DFT results

Q: What does MACE-MPA-0 (machine-learned potential) give for CaAg2GeO4 (I-42m) (+1.6% uniaxial strain along [100])?
A: The elastic strain energy is 0.509 meV atom⁻¹ and the applied uniaxial stress (σ > 0 for tension) is 0.649 GPa.

Q: What does PBEsol give for InGaPAs (P-4m2) (biaxially strained by -1.2% in the (110) plane)?
A: The elastic strain energy is 2.344 meV atom⁻¹ and the average in-plane normal stress (+ tensile, − compressive) is -1.271 GPa.

Task: estimate the PET-MAD-S 1.6 (machine-learned potential) result for Hf3Zr4C2N5 (I4mm) (biaxially strained by -0.8% in the (001) plane).
Answer: elastic strain energy 2.728 meV atom⁻¹ and average in-plane normal stress (+ tensile, − compressive) -4.548 GPa

Task: estimate the GFN1-xTB (tight binding) result for 2H-WSe2 (biaxially strained by +2.4% in the (0001) plane).
Answer: elastic strain energy 13.14 meV atom⁻¹ and average in-plane normal stress (+ tensile, − compressive) 4.470 GPa

Q: What does rev-vdW-DF2 give for GeBiSb3Te7 (P3m1) (-0.8% strain applied along the [1-100] axis)?
A: The elastic strain energy is 0.415 meV atom⁻¹ and the applied uniaxial stress (σ > 0 for tension) is -0.460 GPa.

Task: estimate the PET-OMat-S (machine-learned potential) result for a sheet of WMoSe4 (+2% biaxial strain in its plane).
Answer: elastic strain energy 9.953 meV atom⁻¹ and avg. in-plane σ2D (tension > 0) 2.433 N/m

Q: What does PBE give for R-Nb2O5 (C2/m) (biaxially strained by +1% in the (001) plane) (remark: doubtful)?
A: The elastic strain energy is 3.146 meV atom⁻¹.

Q: What does PET-OMat-S+D3(BJ) (machine-learned potential) give for LiOH (P4/nmm) (-1% biaxial strain in the (001) plane)?
A: The elastic strain energy is 0.556 meV atom⁻¹ and the average in-plane normal stress (+ tensile, − compressive) is -1.034 GPa.

Q: What does PBE give for zirconium titanium oxide (ZrTiO4) (I-4m2) (biaxially strained by +0.8% in the (001) plane)?
A: The elastic strain energy is 1.177 meV atom⁻¹ and the average in-plane normal stress (+ tensile, − compressive) is 1.976 GPa.

Task: estimate the MACE-MPA-0+D3(BJ) (machine-learned potential) result for InGa3Te4 (P3m1) (+1% uniaxial strain along [1-100]).
Answer: elastic strain energy 0.516 meV atom⁻¹ and applied uniaxial stress (σ > 0 for tension) 0.540 GPa

Q: What does PBEsol give for barium strontium lead oxide (Ba2SrPbO) (P4/mmm) (biaxially strained by +2.4% in the (001) plane) (remark: doubtful)?
A: The elastic strain energy is 7.152 meV atom⁻¹.

Task: estimate the MACE-MPA-0+D3(BJ) (machine-learned potential) result for K2SeBr6 (Fm-3m) (-2% strain applied along the [110] axis).
Answer: elastic strain energy 0.938 meV atom⁻¹ and applied uniaxial stress (σ > 0 for tension) -0.506 GPa

Task: estimate the LDA result for titanium cobalt silicide (TiCoSi) (Pnma) (-1.5% strain applied along the [010] axis).
Answer: elastic strain energy 1.594 meV atom⁻¹ and applied uniaxial stress (σ > 0 for tension) -3.088 GPa

Task: estimate the PET-OMat-S (machine-learned potential) result for titanium vanadium silicide (Ti3VSi4) (Pmmm) (+2.4% strain applied along the [100] axis).
Answer: elastic strain energy 3.627 meV atom⁻¹ and applied uniaxial stress (σ > 0 for tension) 3.171 GPa

Q: What does rev-vdW-DF2 give for hafnium tin oxide (HfSnO4) (Cmmm) (+1% strain applied along the [100] axis)?
A: The elastic strain energy is 1.211 meV atom⁻¹ and the applied uniaxial stress (σ > 0 for tension) is 3.064 GPa.

Q: What does MEAM (force field) give for the Mn-Co compound MnCo7 (Cmm2) (+3% uniaxial deformation along [100], cell otherwise fixed)?
A: The elastic strain energy is 8.786 meV atom⁻¹ and the applied uniaxial stress (σ > 0 for tension) is 8.126 GPa.

Q: What does LDA give for zinc cadmium oxide (ZnCd3O4) (P-43m) (+1% biaxial (111) strain at constant perpendicular cell length)?
A: The elastic strain energy is 2.562 meV atom⁻¹ and the average in-plane normal stress (+ tensile, − compressive) is 2.767 GPa.

Task: estimate the PET-OMat-S (machine-learned potential) result for Sn2Si3Ge5 (R3m) (-2.25% biaxial (11-20) strain at constant perpendicular cell length).
Answer: elastic strain energy 11.79 meV atom⁻¹ and average in-plane normal stress (+ tensile, − compressive) -3.532 GPa

Task: estimate the PBE result for an ultrathin sheet of tin molybdenum selenide (SnMoSe4) (in-plane uniaxial ε = +2.4%, ⊥ shortest lattice translation, other dimensions kept constant) (remark: doubtful).
Answer: elastic strain energy 3.584 meV atom⁻¹

Q: What does PBEsol give for ilmenite CdSnO3 (R-3) (biaxially strained by -1% in the (0001) plane)?
A: The elastic strain energy is 2.539 meV atom⁻¹ and the average in-plane normal stress (+ tensile, − compressive) is -2.965 GPa.

Task: estimate the MACE-MPA-0 (machine-learned potential) result for A15 Mo3Ga (biaxially strained by +0.75% in the (001) plane).
Answer: elastic strain energy 2.558 meV atom⁻¹ and average in-plane normal stress (+ tensile, − compressive) 3.495 GPa

Task: estimate the GFN1-xTB (tight binding) result for Ti (Fm-3m) (biaxially strained by +1.5% in the (110) plane).
Answer: elastic strain energy 7.185 meV atom⁻¹ and average in-plane normal stress (+ tensile, − compressive) 3.661 GPa

Task: estimate the MACE-MPA-0 (machine-learned potential) result for Ge3Sn (C2/m) (+4.5% shear deformation between [001] and [010]).
Answer: elastic strain energy 4.352 meV atom⁻¹ and τ_shear 1.167 GPa

Q: What does MACE-MPA-0 (machine-learned potential) give for the Ca-In compound Ca3In (Fm-3m) (biaxially strained by -2% in the (001) plane)?
A: The elastic strain energy is 1.629 meV atom⁻¹ and the average in-plane normal stress (+ tensile, − compressive) is -0.384 GPa.

Q: What does PBEsol give for wurtzite CdO (biaxially strained by +1% in the (0001) plane)?
A: The elastic strain energy is 0.734 meV atom⁻¹ and the average in-plane normal stress (+ tensile, − compressive) is 0.673 GPa.

Q: What does PBEsol give for magnesium zinc oxide (MgZn6O7) (C2/m) (-2.4% strain applied along the [010] axis)?
A: The elastic strain energy is 3.953 meV atom⁻¹ and the applied uniaxial stress (σ > 0 for tension) is -5.467 GPa.

Q: What does PET-OMAD-S (machine-learned potential) give for Ti4Al2CN (P-3m1) (-0.5% strain applied along the [1-100] axis)?
A: The elastic strain energy is 0.236 meV atom⁻¹ and the applied uniaxial stress (σ > 0 for tension) is -1.163 GPa.

Q: What does PET-OMat-S (machine-learned potential) give for gallium aluminum indium oxide (GaAl2InO6) (R3) (+1.5% shear deformation between [1-100] and [0001])?
A: The elastic strain energy is 0.581 meV atom⁻¹ and the τ_shear is 1.235 GPa.

Q: What does PBEsol give for cobalt hafnium zirconium silicide (Co4HfZrSi4) (Cmmm) (biaxially strained by +1.5% in the (001) plane)?
A: The elastic strain energy is 7.519 meV atom⁻¹ and the average in-plane normal stress (+ tensile, − compressive) is 6.117 GPa.

Q: What does PBE give for cubic double perovskite Ba2MgWO6 (-4.5% strain applied along the [001] axis)?
A: The elastic strain energy is 15.47 meV atom⁻¹ and the applied uniaxial stress (σ > 0 for tension) is -8.512 GPa.

Q: What does EAM (force field) give for TiTaMo2 (Imm2) (+3% biaxial strain in the (100) plane)?
A: The elastic strain energy is 24.65 meV atom⁻¹ and the average in-plane normal stress (+ tensile, − compressive) is 7.729 GPa.

Task: estimate the PBE result for barium lead oxide (BaPbO3) (Imma) (-1.5% strain applied along the [100] axis).
Answer: elastic strain energy 1.761 meV atom⁻¹ and applied uniaxial stress (σ > 0 for tension) -2.196 GPa